Simulation summary

AlIn2La (P4/mmm, no. 123) by r²SCAN → average volume per atom 25.4 Å3/atom
MoCuRb2Se4 (Fddd, no. 70) by r2SCAN+rVV10 → average volume per atom 29.5 Å3/atom
Rh5Y2P2 (P4/mmm, no. 123) by r²SCAN → average volume per atom 16.0 Å3/atom
Sc2YCa (P4mm, no. 99) by r²SCAN → average volume per atom 31.2 Å3/atom
Rh5CoHf6 (Cmmm, no. 65) by r²SCAN → average volume per atom 17.1 Å3/atom
PtNi4V5 (P4/mmm, no. 123) by r²SCAN → average volume per atom 12.3 Å3/atom
IrRhFeNb (I-4m2, no. 119) by r²SCAN → average volume per atom 14.5 Å3/atom
ZrCoIn (P-62m) by r²SCAN → average volume per atom 17.7 Å3/atom